AsP7 in P1, no. 1, carriers: holes, per-atom: 0.1 by DFT (r2SCAN) => superconducting temperature with 0.1 holes per atom in r2SCAN 12.6 K, superconducting temperature by anisotropic theory with 0.1 holes per atom in r2SCAN 13.3 K, electron-phonon coupling λ with 0.1 holes per atom in r2SCAN 1.03, logarithmic mean energy of the phonons that couple with 0.1 holes per atom in r2SCAN 14.9 meV
TiW6Re3 in R-3m, no. 166 by DFT (r2SCAN) => density 18.32 g/cm³, energy above competing phases 14 meV/atom, cohesive energy 7.66 eV/atom, states at Fermi level 0.40 per eV per atom
Sc4ZrN4 in I4/m, no. 87 by DFT (r2SCAN) => volume 13 Å³ per atom
ZnBeP2ON4 in Cmc21, no. 36 by DFT (r2SCAN) => volume 10 Å³ per atom
Pr2BC2(103) surface in I4/mmm, no. 139 by DFT (r2SCAN) => work function 3.2 eV
Li2In3Sn3 in Imm2 by DFT (r2SCAN) => formation energy -0.2 eV per atom
(NH4)2K10NaZn6RhF28 in P1, no. 1 by r2SCAN+rVV10 => energy above competing phases 33 meV/atom
ZnAlAsSe in P3m1, no. 156, temperature: 300 by Boltzmann equation in r2SCAN+rVV10 => mean lattice thermal conductivity in r2SCAN with dispersion forces at 300 K 15.8 W/(m K), lattice thermal conductivity in its worst direction at 300 K by the Boltzmann equation in r2SCAN 9.98 W/(m K), ratio of the best direction's lattice thermal conductivity to the worst's at 300 K by the Boltzmann equation in r2SCAN 1.88, mean width of the phonons, as a share of their frequency, at 300 K by the Boltzmann equation in r2SCAN 0.69 %, share of the lattice thermal conductivity that is tunnelling between modes at 300 K by the Boltzmann equation in r2SCAN 0.86 %
Mg5Ag2Sb4 in Cmm2 by DFT (r2SCAN) => density 4.73 g/cm³, cohesive energy 2.57 eV/atom
Zr5Si3O in P63/mcm by Meep, on r2SCAN => contrast of the mask's dense lines 95.0 %, mask's difference in best focus between two pitches 5.7 nm
CdZnSb2 in P212121, no. 19 by r2SCAN+rVV10 => shear modulus 27 GPa, Young's modulus 68 GPa
AsP in P3m1, no. 156, bands: hse06, direction: fastest, kelvin: 300, field: 100, length: 50, screening: 0.019 by ensemble Monte Carlo (on r2SCAN's valleys corrected by HSE06, with an input set by hand) (remark: with an input chosen by hand, with couplings borrowed from higher states) => electron mobility along the field by Monte Carlo 510 cm²/(V s)